Calculated properties

Compound	Space group	Case	Functional	Remark	Principal ¹⁴N hyperfine value (smallest in size) [MHz]	Principal ¹⁴N hyperfine value (middle in size) [MHz]	Principal ¹⁴N hyperfine value (largest in size) [MHz]	Core-polarization part of the isotropic ¹⁴N hyperfine coupling [MHz]
β-silicon nitride	#176	P-vacancy pair (P_Si–Vac_N), charge +1, spin 1/2, on the N site with 3 Si at a mean 1.74 Å, about C1 symmetry, nucleus: N with 1 P at 1.68 Å and 2 Si at 1.76 to 1.77 Å, 1.68 Å from the atom with the most spin	DFT-HSE06	this charge is never the stable one	7.27	7.39	19.6	-3.79